Simulation summary

solid CH8BN (SMILES [BH3-][NH2+]C), molecular crystal, space group Pnma, 4 formula units per primitive cell by PBE0-D4//rev-vdW-DF2 (remark: the same calculation in rev-vdW-DF2 missed its lab check on differences between like compounds) => sublimation energy excluding zero-point and thermal contributions 87.3 kJ mol⁻¹, enthalpy of sublimation at 298 K 81.9 kJ mol⁻¹, dispersion component (D4) of the static energy of sublimation 33.3 kJ mol⁻¹
solid Zr(C5H5)2Cl2, molecular crystal, space group P-1, 4 formula units per primitive cell by r2SCAN+rVV10//rev-vdW-DF2 (remark: the same calculation in rev-vdW-DF2 missed its lab check on differences between like compounds) => sublimation energy excluding zero-point and thermal contributions 116.1 kJ mol⁻¹, enthalpy of sublimation at 298 K 110.8 kJ mol⁻¹
sublimation 1/2 Ga2(C2H7N2)2(Me)4(s) → GaC4H13N2(g) (C2H7N2 has SMILES CN(C)[NH-]), molecular solid crystallizing in P-1, primitive cell containing 1 formula unit by PBE0-D4//rev-vdW-DF2 (remark: the same calculation in rev-vdW-DF2 missed its lab check on differences between like compounds) => sublimation energy excluding zero-point and thermal contributions 141.1 kJ mol⁻¹, enthalpy of sublimation at 298 K 133.3 kJ mol⁻¹
solid C12H27S3Sb (SMILES CC(C)(C)[S][Sb]([S]C(C)(C)C)[S]C(C)(C)C), molecular crystal, space group P63, 2 formula units per primitive cell, an ordered model of a disordered crystal by r2SCAN-D4//rev-vdW-DF2 (remark: the same calculation in rev-vdW-DF2 missed its lab check on differences between like compounds) => sublimation energy excluding zero-point and thermal contributions 110.3 kJ mol⁻¹, sublimation enthalpy at 298 K from the static energy with a −2RT correction 105.4 kJ mol⁻¹, dispersion component (D4) of the static energy of sublimation 73.1 kJ mol⁻¹
solid Hf(C5Me5)(BH4)3, molecular solid, space group: P-1, formula units per primitive cell: 2, packing: hypothetical, from the Zr analog by rev-vdW-DF2 (remark: this method missed its lab check on differences between like compounds; this functional's sublimation energies depend on the pseudopotentials) => sublimation energy excluding zero-point and thermal contributions 109.1 kJ mol⁻¹, sublimation enthalpy at 298 K from the static energy with a −2RT correction 104.1 kJ mol⁻¹, energy required to separate the crystal into isolated molecules frozen at their crystal geometry 110.9 kJ mol⁻¹, single-molecule energy change on optimisation in vacuo from the solid-state geometry -1.8 kJ mol⁻¹
solid B3N3H12 (SMILES [BH2-]1[NH2+][BH2-][NH2+][BH2-][NH2+]1), molecular crystal, space group Pbcm, 4 formula units per primitive cell by r2SCAN+rVV10//rev-vdW-DF2 (remark: the same calculation in rev-vdW-DF2 missed its lab check on differences between like compounds) => sublimation energy excluding zero-point and thermal contributions 122.9 kJ mol⁻¹, enthalpy of sublimation at 298 K 118.3 kJ mol⁻¹
the sublimation 1/2 Nb2Br10(s) → NbBr5(g), molecular crystal, space group P-1, 1 formula unit per primitive cell by PBE0-D4//rev-vdW-DF2 (remark: the same calculation in rev-vdW-DF2 missed its lab check on differences between like compounds) => sublimation energy excluding zero-point and thermal contributions 99.0 kJ mol⁻¹, enthalpy of sublimation at 298 K 94.2 kJ mol⁻¹
solid C6H16F4N2Si (SMILES C[N+]1(C)CC[N+](C)(C)[Si-2]1(F)(F)(F)F), molecular crystal structure, sp. gr. P21, primitive cell containing 2 f.u. by PBE0-D4//rev-vdW-DF2 (remark: the same calculation in rev-vdW-DF2 missed its lab check on differences between like compounds) => sublimation energy excluding zero-point and thermal contributions 115.4 kJ mol⁻¹, enthalpy of sublimation at 298 K 108.8 kJ mol⁻¹, dispersion component (D4) of the static energy of sublimation 74.3 kJ mol⁻¹
the sublimation Ti2(C6H12O2)2(dmae)4(s) → Ti2(C6H12O2)2(dmae)4(g) (C6H12O2 has SMILES CC(C)([O-])C(C)(C)[O-]), molecular crystal, space group P-1, 1 formula unit per primitive cell by PBE0-D4//rev-vdW-DF2 (remark: the same calculation in rev-vdW-DF2 missed its lab check on differences between like compounds) => sublimation energy excluding zero-point and thermal contributions 142.8 kJ mol⁻¹, sublimation enthalpy at 298 K from the static energy with a −2RT correction 137.9 kJ mol⁻¹, dispersion component (D4) of the static energy of sublimation 172.0 kJ mol⁻¹
solid In(C9H19N2)2Cl (C9H19N2 has SMILES CCC(=NC(C)C)[N-]C(C)C), molecular solid, space group: C2/c, formula units per primitive cell: 2, packing: hypothetical, from the Al analog by r2SCAN-D4//rev-vdW-DF2 (remark: the same calculation in rev-vdW-DF2 missed its lab check on differences between like compounds) => sublimation energy excluding zero-point and thermal contributions 116.8 kJ mol⁻¹, sublimation enthalpy at 298 K from the static energy with a −2RT correction 111.9 kJ mol⁻¹, dispersion component (D4) of the static energy of sublimation 78.6 kJ mol⁻¹
solid Mg(C5H5)2, molecular crystal, space group P21/c, 2 formula units per primitive cell, hypothetical packing copied from the Fe analogue by rev-vdW-DF2 (remark: this method missed its lab check on differences between like compounds; this functional's sublimation energies depend on the pseudopotentials) => sublimation energy excluding zero-point and thermal contributions 83.3 kJ mol⁻¹, enthalpy of sublimation at 298 K 77.1 kJ mol⁻¹, energy required to separate the crystal into isolated molecules frozen at their crystal geometry 84.5 kJ mol⁻¹, single-molecule energy change on optimisation in vacuo from the solid-state geometry -1.2 kJ mol⁻¹
solid Mo(C11H19N2)2(NtBu)O (C11H19N2 has SMILES CC(C)(C)c1cc(C(C)(C)C)[n-]n1), P-1 molecular crystal with 2 formula units in the primitive unit cell by rev-vdW-DF2 (remark: this method missed its lab check on differences between like compounds; this functional's sublimation energies depend on the pseudopotentials) => sublimation energy excluding zero-point and thermal contributions 158.7 kJ mol⁻¹, sublimation enthalpy at 298 K from the static energy with a −2RT correction 153.7 kJ mol⁻¹, energy required to separate the crystal into isolated molecules frozen at their crystal geometry 171.0 kJ mol⁻¹, single-molecule energy change on optimisation in vacuo from the solid-state geometry -12.3 kJ mol⁻¹
solid Zr(C6H10NO)2(NEt2)2 (C6H10NO has SMILES CN=C(C)C=C(C)[O-]), C2/c molecular crystal with 2 formula units in the primitive unit cell by r2SCAN-D4//rev-vdW-DF2 (remark: the same calculation in rev-vdW-DF2 missed its lab check on differences between like compounds) => sublimation energy excluding zero-point and thermal contributions 119.4 kJ mol⁻¹, sublimation enthalpy at 298 K from the static energy with a −2RT correction 114.4 kJ mol⁻¹, dispersion component (D4) of the static energy of sublimation 82.7 kJ mol⁻¹
solid In(acac)(Me)2, molecular crystal, space group P-1, 2 formula units per primitive cell by PBE0-D4//rev-vdW-DF2 (remark: the same calculation in rev-vdW-DF2 missed its lab check on differences between like compounds) => sublimation energy excluding zero-point and thermal contributions 92.3 kJ mol⁻¹, enthalpy of sublimation at 298 K 86.0 kJ mol⁻¹, dispersion component (D4) of the static energy of sublimation 84.6 kJ mol⁻¹
solid Ti(C5Me5)(C3H3N2)3 (C3H3N2 has SMILES c1cn[n-]c1), molecular crystal, space group C2/c, 4 formula units per primitive cell by r2SCAN+rVV10//rev-vdW-DF2 (remark: the same calculation in rev-vdW-DF2 missed its lab check on differences between like compounds) => sublimation energy excluding zero-point and thermal contributions 151.3 kJ mol⁻¹, sublimation enthalpy at 298 K from the static energy with a −2RT correction 146.3 kJ mol⁻¹
crystalline Mg(C6H13N)(C5H5)2 (C6H13N SMILES: NC1CCCCC1), P21/c molecular crystal with 8 formula units in the primitive unit cell by r2SCAN-D4//rev-vdW-DF2 (remark: the same calculation in rev-vdW-DF2 missed its lab check on differences between like compounds; the molecule's bonding changes as it leaves the crystal) => sublimation energy excluding zero-point and thermal contributions 126.4 kJ mol⁻¹, sublimation enthalpy at 298 K from the static energy with a −2RT correction 121.5 kJ mol⁻¹, dispersion component (D4) of the static energy of sublimation 67.3 kJ mol⁻¹
sublimation 1/2 Ga2(NHtBu)2H4(s) → GaC4H12N(g), molecular crystal, space group Pccn, 4 formula units per primitive cell by r2SCAN-D4//rev-vdW-DF2 (remark: the same calculation in rev-vdW-DF2 missed its lab check on differences between like compounds) => sublimation energy excluding zero-point and thermal contributions 146.0 kJ mol⁻¹, sublimation enthalpy at 298 K from the static energy with a −2RT correction 141.0 kJ mol⁻¹
solid Zn(C11H22N2PS2)2 (C11H22N2PS2 has SMILES CC(C)P([S-])(=NC(=S)N1CCCC1)C(C)C), molecular crystal in P21/c with Z = 4 in the primitive cell, ordered approximant of a disordered structure by rev-vdW-DF2 (remark: this method missed its lab check on differences between like compounds; this functional's sublimation energies depend on the pseudopotentials) => sublimation energy excluding zero-point and thermal contributions 211.1 kJ mol⁻¹, sublimation enthalpy at 298 K from the static energy with a −2RT correction 206.1 kJ mol⁻¹, energy required to separate the crystal into isolated molecules frozen at their crystal geometry 231.2 kJ mol⁻¹, single-molecule energy change on optimisation in vacuo from the solid-state geometry -20.1 kJ mol⁻¹
sublimation Hf2(C6H18N4Si)2(NMe2)4(s) → Hf2(C6H18N4Si)2(NMe2)4(g) (C6H18N4Si has SMILES CN(C)[Si]([N-2])(N(C)C)N(C)C), P21/c molecular crystal with 2 formula units in the primitive unit cell by r2SCAN-D4//rev-vdW-DF2 (remark: the same calculation in rev-vdW-DF2 missed its lab check on differences between like compounds) => sublimation energy excluding zero-point and thermal contributions 168.6 kJ mol⁻¹, enthalpy of sublimation at 298 K 165.1 kJ mol⁻¹, dispersion component (D4) of the static energy of sublimation 113.8 kJ mol⁻¹
solid C9H27PSi3 (SMILES C[Si](C)(C)P([Si](C)(C)C)[Si](C)(C)C), P21/c molecular crystal with 4 formula units in the primitive unit cell by r2SCAN+rVV10//rev-vdW-DF2 (remark: the same calculation in rev-vdW-DF2 missed its lab check on differences between like compounds) => sublimation energy excluding zero-point and thermal contributions 91.1 kJ mol⁻¹, enthalpy of sublimation at 298 K 87.5 kJ mol⁻¹
solid Ti(C6H6NO)2(OiPr)2 (C6H6NO has SMILES [O-]Cc1ccccn1), P21/c molecular crystal with 4 formula units in the primitive unit cell by r2SCAN+rVV10//rev-vdW-DF2 (remark: the same calculation in rev-vdW-DF2 missed its lab check on differences between like compounds) => sublimation energy excluding zero-point and thermal contributions 164.3 kJ mol⁻¹, sublimation enthalpy at 298 K from the static energy with a −2RT correction 159.4 kJ mol⁻¹
solid Nb(dmamp)2(NtBu)Cl, molecular solid, space group: P21/c, formula units per primitive cell: 4, packing: hypothetical, from the Ta analog by rev-vdW-DF2 (remark: this method missed its lab check on differences between like compounds; this functional's sublimation energies depend on the pseudopotentials) => sublimation energy excluding zero-point and thermal contributions 123.7 kJ mol⁻¹, sublimation enthalpy at 298 K from the static energy with a −2RT correction 118.7 kJ mol⁻¹, energy required to separate the crystal into isolated molecules frozen at their crystal geometry 129.5 kJ mol⁻¹, single-molecule energy change on optimisation in vacuo from the solid-state geometry -5.8 kJ mol⁻¹
the sublimation Ga2(C4H11N2)2(Me)4(s) → Ga2(C4H11N2)2(Me)4(g) (C4H11N2 has SMILES CC(C)(C)N[NH-]), molecular crystal, space group Pca21, 4 formula units per primitive cell, an ordered model of a disordered crystal by PBE0-D4//rev-vdW-DF2 (remark: the same calculation in rev-vdW-DF2 missed its lab check on differences between like compounds) => sublimation energy excluding zero-point and thermal contributions 108.3 kJ mol⁻¹, sublimation enthalpy at 298 K from the static energy with a −2RT correction 103.3 kJ mol⁻¹, dispersion component (D4) of the static energy of sublimation 124.6 kJ mol⁻¹
solid Ru(C9H15O2)3 (C9H15O2 has SMILES CCCCC(C(C)=O)=C(C)[O-]), molecular solid, space group: P-1, formula units per primitive cell: 2, packing: hypothetical, from the Co analog by r2SCAN+rVV10//rev-vdW-DF2 (remark: the same calculation in rev-vdW-DF2 missed its lab check on differences between like compounds) => sublimation energy excluding zero-point and thermal contributions 212.1 kJ mol⁻¹, sublimation enthalpy at 298 K from the static energy with a −2RT correction 207.1 kJ mol⁻¹